Computed values

HSEsol run on AlSi4C4N (R3m) finished: computed minimum vertical gap between the valence and conduction bands = 4.02 eV, energy relative to the most stable decomposition products = 27 meV per atom
r2SCAN meta-GGA run on Cu3FeO4 (Ibam) finished: ρ = 5.95 g/cm3, energy relative to the most stable decomposition products = 85 meV per atom, cohesive energy (E_coh) = 4.38 eV/atom
r2SCAN meta-GGA run on FeKO3 (P4mm) finished: computed band gap = 0.00 eV
HSE06 hybrid DFT run on CmBO3 (P21/m) finished: computed band gap = 5.57 eV
derived from r2SCAN and from the RPA on formation and cohesion (on PBE's orbitals) run on half-Heusler PtSbSc finished: RPA correction to E_form = 0.06 eV/atom
HSE06 hybrid DFT run on ordered Rb0.75Li0.25Sn (P21) finished: computed minimum vertical gap between the valence and conduction bands = 1.40 eV
r2SCAN+rVV10 run on Cr2SbAsO6 (R3) finished: ρ = 4.85 g/cm3, energy relative to the most stable decomposition products = 11 meV per atom, cohesive energy (E_coh) = 4.98 eV/atom
r2SCAN+rVV10 run on PdSSe (Cc) finished: average volume per atom = 21.5 A^3/atom
r2SCAN+rVV10 run on 3R-tantalum carbosulfide finished: energy of exfoliation = 24.6 meV/Å²
r2SCAN meta-GGA run on Ba2O6ReZr (P-6m2) finished: ρ = 7.27 g/cm3, energy relative to the most stable decomposition products = 82 meV per atom, cohesive energy (E_coh) = 6.32 eV/atom
DFT (PBE) run on GeLiLuPt (F-43m) finished: net spin moment = 0.00 μB/atom
r2SCAN+rVV10 run on matlockite-type bismuth oxybromide finished: computed minimum vertical gap between the valence and conduction bands = 2.73 eV [experimental value: smallest direct gap 3.0 eV (293 K, optical absorption)]
r2SCAN meta-GGA run on BeClF (I-4) finished: net spin moment = 0.00 μB/atom
HSE06 hybrid DFT run on KLaOsO6 (P312) finished: computed minimum vertical gap between the valence and conduction bands = 2.59 eV
r2SCAN meta-GGA run on NaPdPt (Cmcm) finished: ρ = 10.14 g/cm3, energy relative to the most stable decomposition products = 50 meV per atom, cohesive energy (E_coh) = 3.88 eV/atom, DOS at the Fermi level = 0.83 per eV per atom
r2SCAN+rVV10 run on Rb2CuP (Cmcm) finished: net spin moment = 0.00 μB/atom